Formula & Symmetry & Method & Density of states N(E) averaged over approximately E_F ± 0.4 eV [states/eV per atom] \\
\hline
AgBiSb2Te4 & Fmmm & r²SCAN+D3(BJ) & 0.430 \\